Computed values

rev-vdW-DF2 on r2SCAN+rVV10 geometries run on reduced-density amorphous SiO₂, reaction Si-O + H2O → Si-OH + H-O of one molecule with one Si-O bond, local geometry of one site picked for low-energy transition and final states: 1.63 Å bond from the attacked Si (4 O ligands) to the leaving O (bound to 2 Si, 160° apart) (remark: not checked against measurements; the glass is a bond-switching model) finished: energy of the pre-reaction complex relative to the gas-phase molecule and the bare glass = -0.50 eV
PBE0-D3(BJ) on r2SCAN+rVV10 geometries run on organosilicate glass (SiCOH) with two methyl groups to three Si (modelled as Si27C18O45H54), reaction Si-O + HF → Si-F + H-O of one molecule with one Si-O bond, at one 1.63 Å bond picked for a low transition state, with the attacked Si bonded to 3 O and 1 C, and the leaving O to 2 Si at an angle of 134° to the bond (remark: not checked against measurements; the glass is a bond-switching model) finished: energy of the pre-reaction complex relative to the gas-phase molecule and the bare glass = -0.38 eV
r2SCAN+rVV10 run on Si₄₆N₃₂C₂₆H₂₈ model of a-SiCN:H at 21 at% H, reaction Si-C + HF → Si-F + H-C of one molecule with one Si-C bond, at one 1.96 Å Si–C bond selected for a low transition-state energy, attacked Si coordinated by 1 N and 3 C, leaving C by 4 Si at 85°, 110° and 132° to that bond (remark: not checked against measurements; the glass is a bond-switching model; this glass's gap and easiest reactions may be those of defects) finished: energy of the pre-reaction complex relative to the gas-phase molecule and the bare glass = -0.79 eV
r2SCAN on r2SCAN+rVV10 geometries run on amorphous SiO₂ network averaging 1/6 OH group per Si atom (model stoichiometry Si₃₆O₇₅H₆), reaction Si-OH + H2O → Si-OH + H2O of one molecule with one Si-OH bond, for cleavage of one typical Si–O bond of length 1.61 Å, Si center bound to 4 O, departing O bound to 1 H and 1 Si, Si–O–H angle 127° (remark: not checked against measurements; the glass is a bond-switching model) finished: energy of the pre-reaction complex relative to the gas-phase molecule and the bare glass = -0.38 eV
PBE0-D3(BJ) on r2SCAN+rVV10 geometries run on amorphous SiC:H dielectric whose H atomic fraction is 42% (represented by Si₄₀C₄₄H₆₀), reaction Si-C + H2O → Si-OH + H-C of one molecule with one Si-C bond, at one 1.92 Å Si–C bond selected for a low transition-state energy, attacked Si coordinated by 1 H and 3 C, leaving C by 4 Si at 82°, 110° and 130° to that bond (remark: not checked against measurements; the glass is a bond-switching model) finished: energy of the pre-reaction complex relative to the gas-phase molecule and the bare glass = 0.03 eV
rev-vdW-DF2 on r2SCAN+rVV10 geometries run on amorphous Si2N2O, reaction Si-O + HBr → Si-Br + H-O of one molecule with one Si-O bond, at one 1.63 Å bond picked as typical, with the attacked Si bonded to 2 O and 2 N, and the leaving O to 2 Si at an angle of 135° to the bond (remark: not checked against measurements; a learned potential made the glass) finished: energy of the pre-reaction complex relative to the gas-phase molecule and the bare glass = 3.27 eV
rev-vdW-DF2 on r2SCAN+rVV10 geometries run on hydrogenated a-Si containing 10 atomic percent hydrogen (represented by H₁₂Si₁₀₈), reaction Si-H + H2 → Si-H + H2 of one molecule with one Si-H bond, at one 1.49 Å bond picked as typical, with the attacked Si bonded to 1 H and 3 Si, and the leaving H to 1 Si (remark: not checked against measurements; a learned potential made the glass; some cells of the glass have a lower form) finished: energy of the pre-reaction complex relative to the gas-phase molecule and the bare glass = 0.23 eV
rev-vdW-DF2 on r2SCAN+rVV10 geometries run on bridged organosilica glass (SiCOH) with 25% CH₂ and 75% O bridges (simulated as Si₃₂C₁₆O₄₈H₃₂), reaction Si-O + H2O → Si-OH + H-O of one molecule with one Si-O bond, site selected as typical, Si–O distance 1.63 Å, first shell of 2 O and 2 C for the attacked Si and 2 Si for the leaving O, Si–O–Si = 145° (remark: not checked against measurements; the glass is a bond-switching model) finished: energy of the pre-reaction complex relative to the gas-phase molecule and the bare glass = -0.52 eV